DFT results

PET-MAD-S 1.6 (machine-learned potential) predicts that SnPb2S3 (tin lead sulfide) (Immm, no. 71) (+4.5% biaxial strain in the (001) plane, other dimensions held) has an energy relative to the unstrained structure of 38.48 meV atom⁻¹ and a mean biaxial stress (tension positive) of 4.751 GPa. PET-OMat-S (machine-learned potential) predicts that In (I4/mmm) (remark: doubtful) has an elastic modulus C11 of 43.36 GPa, an elastic modulus C12 of 35.28 GPa, an elastic modulus C13 of 35.14 GPa, an elastic modulus C33 of 43.14 GPa and an elastic modulus C44 of -0.08 GPa. Experiment gives it a C11 of 44.5 GPa (single crystal, 293 K), a C12 of 40.1 GPa (body-centered tetragonal, single crystal, 298 K, adiabatic), a C13 of 40.5 GPa (single crystal, 293 K), a C33 of 45.1 GPa (tetragonal, single crystal) and a C44 of 6.6 GPa (tetragonal). MS2 gives YLaSi2O7 (C2, no. 5) (remark: doubtful: it includes the strain energy of another functional's geometry) a formation energy of -3.37 eV atom⁻¹. SevenNet-0 (machine-learned potential) gives Ru2Co3Zn5 (P-6m2) an elastic modulus C44 of 9.55 GPa, a Poisson's ratio (Voigt–Reuss–Hill average) of 0.419, a longitudinal sound speed in the polycrystalline material of 3.908 km s⁻¹, a polycrystalline shear wave velocity of 1.462 km s⁻¹ and a Debye temperature (elastic) of 208.1 K.